formula & space group & case & functional & remark & result \\
\hline
an extra In atom in amorphous Ti37Al27C36 & - & relaxed from the largest voids, mean over sites & PBEsol on r2SCAN geometries & the same calculation in r2SCAN missed its lab check; a learned potential made the glass; other atoms move most in some hops; single hops understate the barrier to diffusion & smallest single-jump activation barrier 1.26 eV; solution energy at the saddle point of the lowest-barrier hop, relative to bulk In 2.24 eV \\
4-layer stack of BN in Ab Ca Ac Ca stacking & - & site letters run upward through the stack, cations lowercase and anions uppercase & r2SCAN+rVV10 & not checked against measurements & VBM relative to the vacuum level above (at 0.93 of the way from Γ to K) -6.089 eV; fraction of the VBM state localized on layer 1 from the bottom 2 %; fraction of the VBM state localized on layer 2 from the bottom 22 %; fraction of the VBM state localized on layer 3 from the bottom 44 %; fraction of the VBM state localized on layer 4 from the bottom 33 %; conduction band edge at M with respect to the vacuum level above the slab -1.183 eV \\
amorphous InGaZnO4 of low density (5.53 g/cm³) & - & H atom (neighbours Ga at 1.58 Å (which has 3 O); nearest O at 2.44 and 2.61 Å) at an O vacancy holding one H (charge 0; as H on metal; the missing O was bonded to 1 In, 2 Ga and 1 Zn; nearest metals Ga at 1.8 Å, In at 2.5 Å, Ga at 2.6 Å, Zn at 2.6 Å and Zn at 3.3 Å) & HSE06 on r2SCAN geometries & a learned potential made the glass; it may ionize in a larger cell; this form is never the stable one in HSE06 & s contribution to the local spin moment in the PAW sphere 0.003 electrons \\
β-Ga2O3 (C2/m) with 4.17% B occupancy of the Ga sublattice (N_B = 1.6×10²¹ cm⁻³) & - & uncharged dopants in a regular array, each next to 4 oxygen atoms, r2SCAN lattice as before doping, mirror-only site symmetry, SOC ignored & HSE06 on r2SCAN geometries & not checked against measurements; another form is close in energy, and other methods may prefer it & dopant-induced VB edge shift (host-core reference) 0.036 eV; fraction of spectral weight preserved at the valence band edge 74 %; B-projected weight of the valence-band edge 0.0 %; dopant-induced CB edge shift (host-core reference) 0.034 eV; spectral weight retained by the conduction band edge 97 %; proportion of the CBM wavefunction residing on B 0.7 % \\
clean InAs(110) surface & - & reaction P (adatom) + As (top layer) → P (top layer) + As (adatom) (an adatom's exchange into the top layer), 1.57 nm² surface cell & rev-vdW-DF2//r2SCAN+rVV10 & not checked against measurements; a lower path may exist & forward activation energy 0.49 eV; activation energy for the back reaction 0.60 eV; overall energy barrier (largest rise from any state to a later one) 0.49 eV \\
amorphous Ga-Zn oxide (Ga:Zn = 5:1) & - & 102 O atoms, defect-free, quenched sample 2 & HSE06 on r2SCAN geometries & such values missed their lab check; a learned potential made the glass & absolute oxygen-17 quadrupolar coupling C_Q averaged over all oxygen atoms 5.07 MHz; mean oxygen-17 quadrupolar coupling magnitude C_Q for the 3 atoms with 2 metal nearest neighbours 5.35 MHz; mean oxygen-17 quadrupolar coupling magnitude C_Q for the 89 atoms with 3 metal nearest neighbours 5.28 MHz; mean oxygen-17 quadrupolar coupling magnitude C_Q for the 10 atoms with 4 metal nearest neighbours 3.05 MHz \\
AlMe3 adsorbed on bare Ge(111), with adatoms and rest atoms (2×2) & - & molecularly adsorbed at 0.60 per nm² & HSE06-D3//r2SCAN+rVV10 & the same calculation in r2SCAN+rVV10 missed its lab check; at best metastable, as a reacted form is lower in r2SCAN+rVV10 & adsorption energy with respect to half a free trimethylaluminium dimer -0.57 eV \\
quartz (silicon(IV) oxide) & P3221 & As-for-O substitution (As_O), N↑ − N↓ equivalent to 1 μB at q = +2 and 0 μB at q = +1, higher-lying local minimum at q = +1 & r²SCAN & it has rearranged away from the named sites; a lower electronic state was found; a lower state was found; such values missed their lab check & PL FWHM (0 K, electron capture, initial charge +2) 0.59 eV; luminescence band width at 0 K for capture of a hole by the defect with charge +1 0.58 eV \\
a Si vacancy near the interface of SiO2 on Si(001) under 1.5% biaxial tension & - & 7.6 Å into the Si from interface 1, at a site bonded to 4 Si & HSE06 & one site in one model; one charge is only metastable; this method missed its lab check & vertical transition level relative to the Si valence band maximum, q = +2 → +1 -0.18 eV; E_relax after vertical transition (+2 → +1) 0.17 eV; vertical transition level relative to the Si valence band maximum, q = +1 → +2 -0.52 eV; E_relax after vertical transition (+1 → +2) 0.18 eV; configuration coordinate displacement ΔQ for the +2/+1 transition 2.3 amu^½ Å \\
splitting of chemisorbed SiHCl into adsorbed SiCl and a hydrogen adatom on Si-terminated CoSi2(111) & - & - & RPBE//rev-vdW-DF2 & - & activation energy (Ea) relative to the adsorbed reactant state 0.88 eV \\
ZrVP & Pnma & r2SCAN structure, axes b < a < c & PBEsol & - & ρλ along the a axis at constant λ 17.4 ×10⁻¹⁶ Ω m²; b-axis ρ₀λ figure of merit in the constant-mean-free-path approximation 22.7 ×10⁻¹⁶ Ω m²; ρ₀λ product along c (constant mean free path approximation) 19.4 ×10⁻¹⁶ Ω m²; ρ×λ figure of merit (constant mean free path, from the isotropic average of the conductivity tensor) 19.6 ×10⁻¹⁶ Ω m² \\
H-terminated Si0.5Ge0.5(100)-(2×1) (one H per dimer atom) & - & band of the antisymmetric C-H stretch of CH3 bonded to N (the lower in wavenumber of 2 such; 9 modes per cell) at the reacting site after the step Si-H* + Hf(NMe2)4 → Si-Hf(NMe2)3* + HNMe2, cell area 1.2 nm² & PBEsol & one random arrangement of the alloy; the product may have lower forms & mean internuclear distance r of the bonds taking part in the stretch 1.112 Å \\
Ru(0001) slab with an ordered (2×2) overlayer of O adatoms in threefold hcp positions (¼ monolayer) & - & O atom (bonded to H and C; donating an H bond to O) of intact adsorbed EtCOOH, surface coverage 0.99 nm⁻² & RPBE ΔSCF on r2SCAN+rVV10 geometries & its lab check passed, but had no case like this & O 1s core-level binding energy relative to EF (calibrated against one experimental peak) 533.22 eV \\
Ni at the Cu(111)/Ru(0001) coincidence interface & - & solute coverage 1 atom per 0.72 nm², 13:12 coincidence cell, 16.1° rotation, Ru strained -2.7% and -2.7% & r²SCAN & this method missed its lab check; an idealized interface, with no sites tried inside the Ru; the conductor would break within itself first & Rice-Wang change in work of separation per solute atom, solute on the Ru fracture surface (negative if embrittling) 0.86 eV; change in work of separation per area for cleavage that leaves the solute on ruthenium 0.19 J m⁻² \\
Si4O5N2/Si(001) stack & - & Si atom (bonded to 1 H at 1.48 Å, 1 O at 1.76 Å and 2 Si at 2.30 to 2.39 Å; bonded to the added H; 1.8 Å into the Si from the interface) at interstitial H (charge +1; 0.9 Å into the Si from the interface) in a stack & PBEsol ΔSCF on HSE06 geometries & atoms' shifts narrowly missed their lab check; one small model of the interface; the frozen core made Si's shifts 12% too large in test molecules & ΔBE(Si 2p) vs. the interior mean of defect-free Si 1.13 eV; initial-state contribution to the Si 2p core-level shift relative to the mean line position inside the defect-free Si 0.69 eV; contribution of final-state effects to ΔEB(Si 2p), measured from the mean EB inside the Si without the defect 0.44 eV \\
aluminium nitride & - & W-for-Al substitution (W_Al) & DD-RSH-CAM & spin-orbit coupling matters here, and is left out; less sure for a partly filled d or f shell & charge-state transition level (+3/+2) referenced to the VBM 2.14 eV; charge-state transition level (+3/+2) under the CBM 4.26 eV; charge-state transition level (+2/+1) referenced to the VBM 2.71 eV; charge-state transition level (+2/+1) under the CBM 3.69 eV; charge-state transition level (+1/0) referenced to the VBM 4.70 eV; charge-state transition level (+1/0) under the CBM 1.70 eV \\
one nickel atom incorporated on the tungsten sublattice of tetragonal WSi2 at 1.2 Å below the silicon-terminated (112) face & - & - & rev-vdW-DF2 & this method missed its lab check on pure metals & formation energy of substitutional Ni with respect to elemental solid W and ferromagnetic bulk Ni 0.64 eV; E_segr from a like site at 5.1 Å depth to this site (negative if exothermic) -0.69 eV \\
the gas-phase dissociative ionization e⁻ + SbMe2(NHMe) → SbMe(NHMe) + CH3⁺ + 2 e⁻ & - & - & PBE0-D3(BJ)//ωB97X-D3(BJ) & not checked against measurements & 0 K thermochemical threshold energy 12.38 eV \\
gaseous GeMe3Cl & - & name: chlorotrimethylgermane & r2SCAN-D4//ωB97X-D3(BJ) & not checked against measurements; the ion is at best metastable; a dipole-bound anion wouldn't show in this basis & adiabatic electron affinity (AEA) with the anion as a loose complex of fragments -0.36 eV \\
HBr-adsorbed Si(100) (θ = 5.1 HBr/nm², clean starting surface: p(2×2), buckled dimers) & - & removal of one surface atom as SiBr4(g), 1.18 nm² surface cell & RPBE//r2SCAN+rVV10 & not checked against measurements; a rebuilt layer, which a real surface needn't reach; an upper bound & lowest removal energy found among the sites, with any ligands supplied by the surface 2.60 eV \\
single F-for-O substitution in an amorphous oxide with cation composition In:Ga:Zn = 1:2:1 & - & O site coordinated by one Zn (1.99 Å), two In (2.16, 2.23 Å) and one Ga (2.18 Å) in the pristine host, Fermi level at CBM, relative to ½F2 and ½O2 & r²SCAN & a learned potential made the glass; not checked against measurements; one site in one model & defect formation energy, q = +1 -1.22 eV \\
amorphous In-Zn-O with In:Zn = 2:1 & - & In atom (with a share of the trapped electrons; neighbours O at 2.08, 2.13 and 2.13 Å; nearest metal In at 2.71 Å; 3.49 Å from the defect) at interstitial H (charge -1; as a hydroxyl; nearest metals Zn at 2.2 Å, In at 2.6 Å, Zn at 2.9 Å, In at 3.1 Å and In at 3.1 Å) & r²SCAN & not checked against measurements; a learned potential made the glass; the structure isn't a minimum in HSE06; it may ionize in a larger cell; metals trap two of the electrons, and in HSE06 such forms are almost never as stable as charge +1; includes a lasting rearrangement of the glass; without the cell's charged background, about 0.2 eV higher per unit of positive charge; with the core hole its sign may differ & ΔEB(In 1s, initial state) with respect to the pristine-film In average 0.49 eV; initial-state In 1s core-level shift (CLS) from the same atom's binding energy in the pristine structure 0.00 eV \\
Ge (Fd-3m) with B on 0.781% of the Ge sites (3.4×10²⁰ cm⁻³) & - & periodic array of neutral dopants, at the undoped r2SCAN lattice, no spin-orbit coupling, conduction band edge taken at L & LAK on r2SCAN geometries & the same calculation in HSE06 missed its lab check & theoretical carrier-induced bandgap shift at matched hole density (undoped host, uniform neutralising background) 0.002 eV; blue shift of the absorption edge of the undoped host at the same hole concentration in jellium 0.408 eV; conductivity effective mass of the undoped host with an equal hole concentration in jellium 0.279 m₀; unscreened free-carrier plasma energy of the dopant-free host under p-type jellium doping to the same carrier concentration 1.30 eV \\
SiO2 on the basal planes of 4H-SiC & - & model's only Si atom bonded to three O and one H in the amorphous SiO2 in a stack & PBEsol on HSE06 geometries & atoms' shifts narrowly missed their lab check; one small model of the interface; the frozen core made Si's shifts 12% too large in test molecules; includes this model's interface dipole & initial-state Si 2p binding-energy shift (relative to the mean line inside the 4H-SiC) 0.18 eV \\
A-type lanthanum sesquioxide & - & H at an interstitial site (H_i), lowest-energy configuration for each charge state & r²SCAN & not checked against measurements & lowest eigenvalue of the elastic dipole tensor in charge state +1, with the Fermi level at the VBM (positive for lattice expansion) 1.7 eV; middle eigenvalue of the elastic dipole tensor, charge state +1, EF at the valence band maximum (positive for lattice expansion) 4.5 eV; maximum principal elastic dipole, charge +1, EF − E_VBM = 0 (positive for expansion) 7.7 eV \\
two-dimensional CuInP2S6 monolayer of the CuInP2S6 type & - & biaxial strain ε = +4%, uniform polarization switching, fixed cell & LDA & not checked against measurements & switching barrier 259.19 meV per 10-atom cell \\
amorphous In-Zn-O with In:Zn = 1:3 & - & O atom (bonded to 2 In and 2 Zn; 2.75 Å from the defect) at an O vacancy holding one H (charge -1; as H on metal; the missing O was bonded to 2 In and 2 Zn; nearest metals Zn at 1.8 Å, In at 2.0 Å, In at 2.3 Å, Zn at 2.4 Å and Zn at 3.3 Å) & LAK on r2SCAN geometries & such values missed their lab check; a learned potential made the glass; it may ionize in a larger cell; metals trap two of the electrons, and in HSE06 such forms are almost never as stable as charge +1 & ¹⁷O NMR quadrupolar coupling parameter C_Q 1.13 MHz \\
gas-phase formation of BHBr2 and AlH2Br from BBr3 and AlH3 via ligand exchange & - & - & PBE0-D3(BJ)//ωB97X-D3(BJ) & not checked against measurements & enthalpy of the singlet transition state for step 2 of 2 relative to the separated reactants at 298 K -115.9 kJ mol⁻¹ \\
splitting of chemisorbed SiHI3 into adsorbed SiI3 and a hydrogen adatom on Si-terminated Mo3Si(110) & - & - & rev-vdW-DF2 & this method missed its lab check; it probably has a faster way to split; only an estimate, as no saddle converged & activation energy (Ea) relative to the adsorbed reactant state 0.84 eV; ETS relative to the gas-phase reactant -1.46 eV \\
gas-phase reaction Bi(OH)3 → Bi(OH)2 + OH & - & - & ωB97M(2)//PBE0-D3(BJ) & not checked against measurements & BDE at 298 K 336.3 kJ mol⁻¹ \\
Mo impurity at the fcc Cu Σ9 (221)[1-10] symmetric tilt GB & - & substitutional at Cu site, 2.61 solute atoms/nm² & r2SCAN + Landauer transport & this method missed its lab check on pure metals' clean boundaries; what a magnetic solute adds depends strongly on the functional; the functionals differ on the solute's moment; may not be converged & specific resistance for spin-up electrons 1.99 fΩ m²; spin-down areal resistance 1.88 fΩ m² \\
adatom of Se on the Se face on free-standing monolayer MoSSe (Janus 2H) & - & - & rev-vdW-DF2 & such values missed their lab check & charge-state transition level (0/-1) referenced to the VBM 1.80 eV; charge-state transition level (0/-1) under the CBM -0.19 eV; ε(0/-1) − E_vac -4.06 eV \\